First-principles data

ordered Mg0.5Zn0.5O(10-10) surface [No. 166], 5.2 Å thin film by LDA -> valence band maximum below the vacuum level 4.38 eV
SiO2 [Cc], (010) surface, 13.1 Å film by HSE06@PBE -> valence band maximum below the vacuum level 7.86 eV; vs measured: SiO2 (amorphous): ionisation energy 9.4 eV
rock salt lead selenide(001) surface, 18.5 Å thin film by r2SCAN -> valence band maximum below the vacuum level 4.51 eV
AlIn2PAs2(11-20) surface [No. 156], 8.4 Å thin film by PBE -> valence band maximum below the vacuum level 5.17 eV
ordered GeSe0.75S0.25, 2D sheet by PBE -> valence band maximum below the vacuum level 4.58 eV
GaAl4As5 [Cm], (010) surface, 8.0 Å film by HSE06@PBE -> valence band maximum below the vacuum level 5.71 eV
AlGa2As3(11-20) surface [No. 156], 6.0 Å thin film by HSE06 -> valence band maximum below the vacuum level 5.54 eV
GaAl2B3N3P3(10-10) surface [No. 157], 4.8 Å thin film by PW91 -> valence band maximum below the vacuum level 5.47 eV